Computed values

tetragonal Zn2SO (space group P-4m2, no. 115) by DFT (PBEsol) (remark: doubtful: the cell and its end members may not have kept one structure) => mixing enthalpy with respect to F-43m ZnS and F-43m ZnO 94.64 meV atom⁻¹